{"compound": "β-cristobalite SiO2", "space_group": "I-42d", "system": "uniaxial [110] strain of -2%", "method": "mBEEF", "calculated band gap [eV]": 6.49, "measured": "unstrained SiO2 (quartz, P3121): band gap 9.0 eV (approximate)"}
{"compound": "rhombohedral SnBi2Se2Te2", "space_group": "R3m", "system": "under biaxial strain of +1.6% in the (0001) plane", "method": "optB86b-vdW", "volume [Å³/atom]": 31.5}
{"compound": "monoclinic K2CaIBr3", "space_group": "Cm", "system": "uniaxial [010] strain of +1%", "method": "hybrid DFT (HSE06)", "calculated smallest direct gap [eV]": 4.671}
{"compound": "monoclinic K2SiF2Cl4", "space_group": "C2/m", "method": "DFT (r2SCAN)", "density [g/cm³]": 2.326, "mean distance to the nearest neighbour [Å]": 2.200, "lattice constant a [Å]": 10.96, "lattice constant b [Å]": 6.871, "β of the conventional cell [°]": 127.2, "mean distance from K to its 11 nearest neighbours [Å]": 3.283}
{"compound": "monoclinic Zn2Ge3O8", "space_group": "C2/m", "method": "DFT-LDA", "remark": "doubtful", "hole mass (harmonic mean over directions) [m_e]": 1.555}
{"compound": "Nb2GaC MAX phase", "method": "HSE12", "volume [Å³/atom]": 14.2}
{"compound": "Ag4CuAl5", "space_group": "P4/mmm", "system": "on the lattice of Ru4CuAl5", "method": "DFT (r2SCAN)", "density of states within about 0.2 eV of the Fermi level [states/eV per atom]": 0.263}
{"compound": "NiIn2", "space_group": "Fm-3m", "method": "MS2", "density of states within about 0.2 eV of the Fermi level [states/eV per atom]": 0.438, "mean Fermi velocity [10⁵ m/s]": 9.811}
{"compound": "trigonal ordered GaP0.75As0.25", "space_group": "P3m1", "system": "under biaxial strain of -0.5% in the (11-20) plane", "method": "PET-MAD-S 1.6 (machine-learned potential)", "energy relative to the unstrained cell [meV/atom]": 0.523, "mean in-plane stress, positive in tension [GPa]": -0.825}
{"compound": "3R-MoSe2", "space_group": "R3m", "system": "-2% uniaxial strain along [11-20]", "method": "HSE06+D3", "mean transverse strain [%]": 0.439}
{"compound": "rhombohedral SrPd3PtAg", "space_group": "R3m", "method": "DFT (PBEsol)", "bulk modulus [GPa]": 130}
{"compound": "orthorhombic Sr2Co3O5", "space_group": "Immm", "method": "DFT (r2SCAN)", "remark": "doubtful: the cell isn't fully relaxed", "volume [Å³/atom]": 12.4}
{"compound": "Sr4SiGeO8", "space_group": "F222", "system": "+2.25% shear strain between [100] and [001]", "method": "hybrid DFT (HSE06)", "remark": "without LO-TO splitting", "highest zone-center phonon [cm-1]": 889}
{"compound": "tetragonal MgAl2Se4", "space_group": "I-42m", "method": "DFT (r2SCAN)", "remark": "without LO-TO splitting", "highest zone-center phonon [cm-1]": 419}
{"compound": "YCu4Ga", "space_group": "Cmmm", "method": "DFT (PBEsol)", "density of states within about 0.2 eV of the Fermi level [states/eV per atom]": 0.480, "shear modulus (Hill average) [GPa]": 54.24, "Young's modulus (Hill average) [GPa]": 141.9, "Drude plasma energy (mean over directions) [eV]": 5.963, "resistivity times mean free path, ρλ (mean over directions) [10⁻¹⁶ Ω m²]": 9.556, "Poisson's ratio (Hill average)": 0.308}
{"compound": "TaPd5", "space_group": "Cmmm", "system": "+2.4% biaxial strain in the (010) plane", "method": "PBEsol+DMFT", "largest lasting moment of a d shell in the paramagnet [μB]": 0.019, "largest instantaneous moment of a d shell [μB]": 0.737, "mass enhancement of the quasiparticles": 1.024}
{"compound": "Fe3Zn", "space_group": "Pm-3m", "method": "DFT (r2SCAN)", "remark": "without LO-TO splitting", "highest zone-center phonon [cm-1]": 297}
{"compound": "orthorhombic Ca2CO4", "space_group": "Pnma", "method": "RS-DDH", "calculated smallest direct gap [eV]": 7.146}
{"compound": "RbMgScCl6", "space_group": "P312", "method": "PET-OMAD-S (machine-learned potential)", "remark": "without LO-TO splitting", "highest zone-center phonon [cm-1]": 343}
{"compound": "orthorhombic BaSr3Co2Pd2N2", "space_group": "Fmmm", "method": "DFT-LDA", "density of states within about 0.2 eV of the Fermi level [states/eV per atom]": 0.425}
{"compound": "monoclinic Au4AgIn", "space_group": "C2/m", "method": "DFT (r2SCAN)", "elastic Debye temperature [K]": 144.9}
{"compound": "rhombohedral CsLi2AsBr6", "space_group": "R-3", "method": "PET-OMat-S (machine-learned potential)", "bulk modulus [GPa]": 11}
{"compound": "monoclinic PtAgCu2", "space_group": "P2/m", "method": "PET-OMat-S (machine-learned potential)", "formation energy [eV/atom]": -0.01}
{"compound": "rhombohedral Sc2SiTe", "space_group": "R-3m", "system": "+2% (10-10) biaxial strain, out-of-plane dimension fixed", "method": "HSE03+SOC", "density of states within about 0.2 eV of the Fermi level [states/eV per atom]": 0.127, "energy relative to the unstrained cell [meV/atom]": 9.452, "mean in-plane stress, positive in tension [GPa]": 3.146}
{"compound": "tetragonal PdNi2Al3", "space_group": "P4/mmm", "method": "DFT (r2SCAN)", "density of states within about 0.2 eV of the Fermi level [states/eV per atom]": 0.374, "Drude plasma energy (mean over directions) [eV]": 6.992, "Drude plasma energy (in the basal plane) [eV]": 7.213, "Drude plasma energy (along c) [eV]": 6.528, "resistivity times mean free path, ρλ (mean over directions) [10⁻¹⁶ Ω m²]": 8.295, "resistivity times mean free path, ρλ (in the basal plane) [10⁻¹⁶ Ω m²]": 7.666}
{"compound": "Ba2SrO3", "space_group": "Cmcm", "system": "at 1.5 GPa", "method": "DFT (PBEsol)", "remark": "without LO-TO splitting", "highest zone-center phonon [cm-1]": 452}
{"compound": "orthorhombic Zr2TiHfO8", "space_group": "C222", "system": "in the unit cell of Zr2TiGeO8", "method": "hybrid DFT (HSE06)", "calculated smallest direct gap [eV]": 4.810}
{"compound": "rhombohedral ordered In0.5Al0.5Sb", "space_group": "R3m", "system": "under biaxial strain of -1.5% in the (0001) plane", "method": "DFT (r2SCAN)", "energy relative to the unstrained cell [meV/atom]": 4.948, "mean in-plane stress, positive in tension [GPa]": -1.688}
{"compound": "LaCuOS", "space_group": "Cmme", "method": "DFT (PBEsol)", "shear modulus (Hill average) [GPa]": 27.84, "Young's modulus (Hill average) [GPa]": 75.04, "Poisson's ratio (Hill average)": 0.348, "longitudinal speed of sound in a polycrystal [km/s]": 4.494, "transverse speed of sound in a polycrystal [km/s]": 2.170}
{"compound": "hexagonal GaBNAs", "space_group": "P-6m2", "system": "at 0.5 GPa", "method": "r2SCAN+D3(BJ)", "volume [Å³/atom]": 15.8}
{"compound": "Ba2Mg3Al", "space_group": "R-3m", "method": "mBEEF", "density of states within about 0.2 eV of the Fermi level [states/eV per atom]": 0.815}
{"compound": "Pt5IrSi3", "space_group": "Amm2", "method": "DFT (PBEsol)", "bulk modulus [GPa]": 226}